With GGA-PBEsol, we obtain for the (101) surface of MgZr2As2 (P4/mbm) (12.8 Å film) an electronic density of states near the Fermi level (within about 0.2 eV) of 0.613 states/eV per atom.